Computed values

CoCuNiRh (Pmm2)
functional: GGA-PBEsol
remark: doubtful: it includes the strain energy of another functional's geometry
RhCo$_2$Ni–RhCu$_2$Ni mixing energy (Pmm2 endmembers as reference): 75.69 meV/atom